Calculated properties

Q: What does TASK on r2SCAN geometries give for cubic ZnS (F-43m) with a 6.25% In fraction on the Zn sublattice (1.6×10²¹ cm⁻³) (periodic array of neutral dopants, at the undoped r2SCAN lattice, no spin-orbit coupling) (remark: not checked against measurements)?
A: The computed mean energy of the minority-spin In s level in the gap (above the valence band edge) is 3.76 eV, the computed bottom of the minority-spin In s level in the gap (above the valence band edge) is 3.50 eV, the computed top of the minority-spin In s level in the gap (above the valence band edge) is 3.81 eV, the filling of the minority-spin In s level in the gap is 0.0 % and the share on In of the minority-spin In s level in the gap is 49 %.